We ran TASK on r²SCAN geometries on heavily doped InAs (F-43m) with 3.7% substitution of In by Si ([Si] = 6.6×10²⁰ cm⁻³) (periodically repeated neutral impurity, at the pure host's r2SCAN+rVV10 lattice constants, SOC not included) (remark: the same calculation in HSE06 missed its lab check; the sampled k-points may miss some valleys) and found that its optical band gap widening (undoped host, same electron concentration, jellium background) is 1.383 eV, its optical effective mass of the undoped host with the same number of electrons added in a jellium background is 0.263 m0 and its bare plasma frequency ωp of the dopant-free host with equally many electrons in jellium is 1.86 eV.